First-principles data

amorphous SiO2 surface with OH at an areal density of 4.1 nm⁻², C atom (in a molecule with no bond to the surface; bonded to H, C and N; one of 2 alike) of intact adsorbed imidazole, adsorption density 0.69 nm⁻² / HSE06 ΔSCF on r²SCAN+rVV10 geometries (remark: its lab check passed, but had no case like this; one small patch, and a learned potential made the glass; the surface is metastable, as it has a lower form) / BE(C 1s) relative to E_vac of the surface prior to adsorption (single-line experimental calibration) 290.81 eV